According to r2SCAN, a fluorine substitutional on arsenic in ZB GaAs (q = +2, C2v) has a mean distance from F to 2 Ga neighbours (for the defect's F, 64-site cell, one k-point) of 2.063 Å and a net spin moment of 0 μB.